Calculated properties

| Formula | Case | Theory | Remark | Result |
|---|---|---|---|---|
| a-Al2O3 (7.2 OH/nm²) | MoF6 adsorbed on a full inhibitor layer of bis(dimethylamino)dimethylsilane (bound by SiMe2(NMe2)2 + H* → SiC4H12N* + C2H7N; 1.8 per nm²), less one molecule per cell,, 1.11 nm² cell | transition-state theory on rev-vdW-DF2//r2SCAN+rVV10 | not checked against measurements; one patch of a glass that a learned potential made; the slab has a lower form; with estimated vibrations | Arrhenius activation energy of molecular desorption (400 °C) 0.80 eV; log10 of the rate constant of molecular desorption in s⁻¹ (250 °C) 10.3; log10 of the rate constant of molecular desorption in s⁻¹ (400 °C) 12.0; log10 of the rate constant of molecular desorption in s⁻¹ (550 °C) 13.1 |
| amorphous Si3N4 with 4.3 NH2 and 4.3 NH per nm² | acetic acid adsorbed, 1.16 nm² cell | transition-state theory on optB88-vdW//r2SCAN+rVV10 | not checked against measurements; one patch of a glass that a learned potential made; the slab has a lower form | Arrhenius activation energy of molecular desorption (250 °C) 0.97 eV; log10 of the rate constant of molecular desorption in s⁻¹ (150 °C) 6.6; log10 of the rate constant of molecular desorption in s⁻¹ (250 °C) 8.9; log10 of the rate constant of molecular desorption in s⁻¹ (350 °C) 10.3; log10 of the rate constant of molecular desorption in s⁻¹ (450 °C) 11.4 |
| a-SiO2 (4.1 OH/nm²) | tricarbonyl(2,3-dimethylbutadiene)ruthenium adsorbed on a full inhibitor layer of butylphosphonic acid (bound by BuPO3H2 + OH* → PC4H10O3* + H2O; 3.4 per nm²), less one molecule per cell,, 1.45 nm² cell | transition-state theory on r2SCAN+rVV10 | not checked against measurements; one patch of a glass that a learned potential made; the slab has a lower form; with estimated vibrations | Arrhenius activation energy of molecular desorption (250 °C) 0.71 eV; log10 of the prefactor of molecular desorption in s⁻¹ (250 °C) 18.4; log10 of the rate constant of molecular desorption in s⁻¹ (150 °C) 10.0; log10 of the rate constant of molecular desorption in s⁻¹ (250 °C) 11.6; log10 of the rate constant of molecular desorption in s⁻¹ (350 °C) 12.7 |
| a-HfO2 (6.7 OH/nm²) | methoxo(methyl)bis(methylcyclopentadienyl)hafnium adsorbed on a full inhibitor layer of aniline (bound by aniline + OH* → C6H6N* + H2O; 4.2 per nm²), less one molecule per cell,, 1.19 nm² cell | transition-state theory on rev-vdW-DF2//r2SCAN+rVV10 | not checked against measurements; one patch of a glass that a learned potential made; with estimated vibrations | Arrhenius activation energy of molecular desorption (250 °C) 0.61 eV; log10 of the rate constant of molecular desorption in s⁻¹ (150 °C) 11.4; log10 of the rate constant of molecular desorption in s⁻¹ (250 °C) 12.9 |
| clean (100)-oriented TiN surface | WF6 adsorbed on a full inhibitor layer of aniline (bound by aniline → C6H6N* + ½ H2; 4.5 per nm²), 1.78 nm² cell | transition-state theory on rev-vdW-DF2//r2SCAN+rVV10 | not checked against measurements; with estimated vibrations | Arrhenius activation energy of molecular desorption (400 °C) 0.33 eV; log10 of the rate constant of molecular desorption in s⁻¹ (250 °C) 12.2; log10 of the rate constant of molecular desorption in s⁻¹ (400 °C) 13.0 |
| pristine W(110) | HfCl4 adsorbed on a full inhibitor layer of methanesulfonic acid (bound by MeSO3H → CH3SO3* + ½ H2; 6.1 per nm²), less one molecule per cell,, 1.48 nm² cell | transition-state theory on rev-vdW-DF2//r2SCAN+rVV10 | not checked against measurements; with estimated vibrations | Arrhenius activation energy of molecular desorption (250 °C) 0.98 eV; log10 of the rate constant of molecular desorption in s⁻¹ (150 °C) 6.1; log10 of the rate constant of molecular desorption in s⁻¹ (250 °C) 8.4; log10 of the rate constant of molecular desorption in s⁻¹ (350 °C) 9.9 |
| bare Pt(111) | HfCl4 adsorbed on a full inhibitor layer of bis(dimethylamino)dimethylsilane (bound by SiMe2(NMe2)2 → SiC6H17N2* + ½ H2; 1.2 per nm²), less one molecule per cell,, 1.67 nm² cell | transition-state theory on r2SCAN+rVV10 | not checked against measurements; a better pose may have been missed; with estimated vibrations | Arrhenius activation energy of molecular desorption (250 °C) 2.41 eV; log10 of the prefactor of molecular desorption in s⁻¹ (250 °C) 17.2; log10 of the rate constant of molecular desorption in s⁻¹ (150 °C) -11.6; log10 of the rate constant of molecular desorption in s⁻¹ (250 °C) -6.1; log10 of the rate constant of molecular desorption in s⁻¹ (350 °C) -2.4 |
| pristine Mo(110) | trimethoxy(propyl)silane adsorbed, 1.12 nm² cell | transition-state theory on r2SCAN+rVV10 | the adsorbed molecule has a nearly broken bond | Arrhenius activation energy of molecular desorption (250 °C) 1.98 eV; log10 of the prefactor of molecular desorption in s⁻¹ (250 °C) 21.5; log10 of the rate constant of molecular desorption in s⁻¹ (150 °C) -2.1; log10 of the rate constant of molecular desorption in s⁻¹ (250 °C) 2.4; log10 of the rate constant of molecular desorption in s⁻¹ (350 °C) 5.5; log10 of the rate constant of molecular desorption in s⁻¹ (450 °C) 7.6 |
| native copper oxide modeled as Cu2O(100) with 5.6 bridging OH nm⁻² | bis(acetylacetonato)dicarbonylruthenium adsorbed, 1.43 nm² cell | transition-state theory on rev-vdW-DF2//r2SCAN+rVV10 | not checked against measurements | Arrhenius activation energy of molecular desorption (250 °C) 0.76 eV; log10 of the rate constant of molecular desorption in s⁻¹ (150 °C) 10.2; log10 of the rate constant of molecular desorption in s⁻¹ (250 °C) 11.9; log10 of the rate constant of molecular desorption in s⁻¹ (350 °C) 13.1 |
| pristine Cu(111) | tetrakis(dimethylamido)hafnium adsorbed on a full inhibitor layer of (dimethylamino)dimethyl(octyl)silane (bound by SiMe2(nOct)(NMe2) → SiC12H28N* + ½ H2; 1.3 per nm²), 1.48 nm² cell | transition-state theory on optB88-vdW//r2SCAN+rVV10 | not checked against measurements; with estimated vibrations | Arrhenius activation energy of molecular desorption (250 °C) 0.88 eV; log10 of the rate constant of molecular desorption in s⁻¹ (150 °C) 8.6; log10 of the rate constant of molecular desorption in s⁻¹ (250 °C) 10.6; log10 of the rate constant of molecular desorption in s⁻¹ (350 °C) 11.9 |
| pristine Ru(0001) | (1-ethyl-1,4-cyclohexadiene)(ethylbenzene)ruthenium adsorbed, 1.01 nm² cell | transition-state theory on r2SCAN+rVV10 | crowded by its periodic images; the adsorbed molecule has a nearly broken bond | Arrhenius activation energy of molecular desorption (250 °C) 3.51 eV; log10 of the prefactor of molecular desorption in s⁻¹ (250 °C) 18.6; log10 of the rate constant of molecular desorption in s⁻¹ (150 °C) -23.3; log10 of the rate constant of molecular desorption in s⁻¹ (250 °C) -15.2; log10 of the rate constant of molecular desorption in s⁻¹ (350 °C) -9.8; log10 of the rate constant of molecular desorption in s⁻¹ (450 °C) -6.0 |
| AlN(0001) with a mixed 3:1 NH2:NH3 termination, one group on every top Al atom | butanal adsorbed, 1.00 nm² cell | transition-state theory on r2SCAN+rVV10 | not checked against measurements; a lower, reacted state exists; the polar slab has an unscreened field | Arrhenius activation energy of molecular desorption (250 °C) 0.39 eV; log10 of the prefactor of molecular desorption in s⁻¹ (250 °C) 16.5; log10 of the rate constant of molecular desorption in s⁻¹ (150 °C) 11.7; log10 of the rate constant of molecular desorption in s⁻¹ (250 °C) 12.7 |
| amorphous WO3 with 4.1 OH per nm² (a model of tungsten's native oxide) | MoO2Cl2 adsorbed on a full inhibitor layer of bis(dimethylamino)dimethylsilane (bound by SiMe2(NMe2)2 + 2 H* → SiC4H13N* + C2H7N; 2.0 per nm²), 1.46 nm² cell | transition-state theory on rev-vdW-DF2//r2SCAN+rVV10 | not checked against measurements; one patch of a glass that a learned potential made; other bonds change too; with estimated vibrations | Arrhenius activation energy of molecular desorption (400 °C) 0.69 eV; log10 of the rate constant of molecular desorption in s⁻¹ (250 °C) 11.1; log10 of the rate constant of molecular desorption in s⁻¹ (400 °C) 12.6 |
| a-Ta2O5 (4.7 OH/nm²) | tricarbonyl(2,3-dimethylbutadiene)ruthenium adsorbed, 1.27 nm² cell | transition-state theory on ωB97M-V//r2SCAN+rVV10 | not checked against measurements; one patch of a glass that a learned potential made; the slab has a lower form | Arrhenius activation energy of molecular desorption (250 °C) 1.08 eV; log10 of the rate constant of molecular desorption in s⁻¹ (150 °C) 5.3; log10 of the rate constant of molecular desorption in s⁻¹ (250 °C) 7.8; log10 of the rate constant of molecular desorption in s⁻¹ (350 °C) 9.5; log10 of the rate constant of molecular desorption in s⁻¹ (450 °C) 10.7 |
| bare Co(0001) | butylphosphonic acid adsorbed, 1.47 nm² cell | transition-state theory on rev-vdW-DF2//r2SCAN+rVV10 | this method missed its lab check on desorption | Arrhenius activation energy of molecular desorption (250 °C) 1.21 eV; log10 of the rate constant of molecular desorption in s⁻¹ (150 °C) 4.8; log10 of the rate constant of molecular desorption in s⁻¹ (250 °C) 7.6; log10 of the rate constant of molecular desorption in s⁻¹ (350 °C) 9.4; log10 of the rate constant of molecular desorption in s⁻¹ (450 °C) 10.7 |
| amorphous TiO2 with 4.1 OH per nm² | tricarbonyl(trimethylenemethane)ruthenium adsorbed on a full inhibitor layer of aniline (bound by aniline + OH* → C6H6N* + H2O; 2.7 per nm²), 1.46 nm² cell | transition-state theory on optB88-vdW//r2SCAN+rVV10 | not checked against measurements; one patch of a glass that a learned potential made; with estimated vibrations | Arrhenius activation energy of molecular desorption (250 °C) 0.98 eV; log10 of the rate constant of molecular desorption in s⁻¹ (150 °C) 5.9; log10 of the rate constant of molecular desorption in s⁻¹ (250 °C) 8.2; log10 of the rate constant of molecular desorption in s⁻¹ (350 °C) 9.7 |